Computed values

## Cl loss from SiH2Cl2* to give SiH2Cl* and Cl* on the Si-terminated (110) facet of Mo3Si already carrying 7.4 Br adatoms per nm², lateral cell area: 1.35 nm²
rev-vdW-DF2 results
remark: this method missed its lab check on clean surfaces' barriers
E_a from the adsorbed reactant: 2.22 eV
reverse reaction barrier with respect to separately adsorbed products: 0.96 eV
transition-state energy referenced to the vapour-phase reactant: 1.92 eV

## reaction Ir(CH2CHCHCH2)(Cp)* → Ir(Cp)* + CH2CHCHCH2* on Ir(211) precovered with 1.6 (Cp) per nm², lateral cell area: 1.82 nm²
RPBE//rev-vdW-DF2 results
remark: the barrier may be too high, as the path starts above the reactants' lowest state
E_a from the adsorbed reactant: 0.91 eV
transition-state energy referenced to the vapour-phase reactant: -0.56 eV
transition-state energy relative to that on the clean surface, both referenced to the gas phase: 1.13 eV

## the reaction Ru(EtCp)2* → Ru(EtCp)* + (EtCp)* on Ru(10-15) precovered with 5.9 O per nm², 1.69 nm² cell
rev-vdW-DF2 results
remark: this method missed its lab check on clean surfaces' barriers; the layer rearranges into a higher form than its reference, and a lower one may exist; an adsorbate's ring lies on the surface, and has nearly left its metal; an adsorbed state may be short-lived; the search may have missed a lower arrangement of the layer
E_a from the adsorbed reactant: 0.51 eV

## the reaction Ni(CH2CHCH2)2* → Ni(CH2CHCH2)* + CH2CHCH2* on Al/Ni-terminated NiAl(110) precovered with 5.3 C2H5 per nm², 0.94 nm² cell
rev-vdW-DF2 results
remark: this method missed its lab check on clean surfaces' barriers; the layer has a lower arrangement that the search missed; the layer rearranges into a higher form than its reference, and a lower one may exist
E_a from the adsorbed reactant: 1.69 eV
transition-state energy referenced to the vapour-phase reactant: 1.22 eV

## CH3CO* → CH3C* + O*, Al/Cu-terminated η2-CuAl(001), axes b < c < a
rev-vdW-DF2 results
remark: this method missed its lab check
E_a from the adsorbed reactant: 0.78 eV

## the reaction Al(N(CH3)2)3Cl* → Al(N(CH3)2)2Cl* + N(CH3)2* on Al/Ru-terminated RuAl(110)
optB88-vdW//rev-vdW-DF2 results
remark: the same calculation in rev-vdW-DF2 missed its lab check
E_a from the adsorbed reactant: 0.45 eV

## the reaction Al(CH3)Cl* → AlCl* + CH3* on Rh(100)
RPBE//rev-vdW-DF2 results
remark: the saddle is mainly another motion than the bond's breaking
E_a from the adsorbed reactant: 0.34 eV

## reaction MoH2Cp2* → MoHCp2* + H* on Mo(321) precovered with 6.6 CO per nm², lateral cell area: 1.67 nm²
rev-vdW-DF2 results
remark: this method missed its lab check on clean surfaces' barriers; an adsorbate's ring lies on the surface, and has nearly left its metal
E_a from the adsorbed reactant: 0.38 eV

## the reaction SiH3N(CH3)2* → SiH2N(CH3)2* + H* on Si-terminated C54-TiSi2(111) precovered with 8.8 Si per nm², 1.36 nm² cell
RPBE//rev-vdW-DF2 results
remark: the reactant is unbound in this method, so this means little
E_a from the adsorbed reactant: 0.69 eV

## dissociation of adsorbed Co(PF3) into Co* and PF3* on Co/Si-terminated CoSi2(110)
optB88-vdW//rev-vdW-DF2 results
remark: the same calculation in rev-vdW-DF2 missed its lab check
E_a from the adsorbed reactant: 0.83 eV

## reaction NiCp(NO)* → Ni(NO)* + (Cp)* on Ni/Si-terminated NiSi(111) precovered with 5.2 Cl per nm², lateral cell area: 1.16 nm²
r2SCAN+rVV10//rev-vdW-DF2 results
remark: the same calculation in rev-vdW-DF2 missed its lab check on clean surfaces' barriers; the layer rearranges into a higher form than its reference, and a lower one may exist; the saddle has no imaginary mode on a rigid slab; the surface itself rearranges; the search may have missed a lower arrangement of the layer; a lower path may have been missed; DFT didn't follow the whole path
E_a from the adsorbed reactant: 2.16 eV

## dissociation of adsorbed Al(CH3)3 into adsorbed Al(CH3)2 and CH3 on the Al/Co-terminated CoAl(110) surface bearing 6.6 Cl atoms per nm², lateral cell area: 0.91 nm²
r2SCAN+rVV10//rev-vdW-DF2 results
remark: the same calculation in rev-vdW-DF2 missed its lab check on clean surfaces' barriers; the saddle has no imaginary mode on a rigid slab; the energy of spin polarization is rev-vdW-DF2's; the layer rearranges into a higher form than its reference, and a lower one may exist; the slab's lower magnetic state isn't used; DFT didn't follow the whole path
E_a from the adsorbed reactant: 0.11 eV
reverse reaction barrier with respect to separately adsorbed products: 0.89 eV